DFT results

Q: What does PBEsol ΔSCF on r2SCAN geometries give for a missing Al atom next to a substitutional Sc impurity at the Al site in w-aluminum nitride (charge -3, atom: N with 3 Al at 1.78 to 1.80 Å, 2.1 Å from the defect) (remark: such values missed their lab check)?
A: The N 1s core-level shift relative to the perfect crystal is -2.87 eV.

Task: estimate the r2SCAN ΔSCF on r2SCAN+rVV10 geometries result for an N atom (in C6H19HfN3; bonded to 2 C and Hf, and to Hf of the surface) of reacted Hf(NMe2)4 (split into C6H19HfN3 (with H from the slab, on Hf and O) and C2H7N (with H from the slab, with no bond to the surface)) on hydroxylated m-HfO₂(-111) with 2.3 terminal OH, 2.3 bridging OH and 2.3 H₂O per nm² (at a coverage of 0.76/nm²) (remark: not checked against measurements; other products may be lower).
Answer: N 1s XPS chemical shift vs. N bonded to 2 C and one Hf in gaseous tetrakis(dimethylamido)hafnium -0.15 eV, initial-state contribution to the N 1s core-level shift relative to N bonded to 2 C and Hf in gas-phase Hf(NMe2)4 0.98 eV and final-state contribution to the N 1s binding energy shift relative to N bonded to 2 C and Hf in gas-phase Hf(NMe2)4 -1.13 eV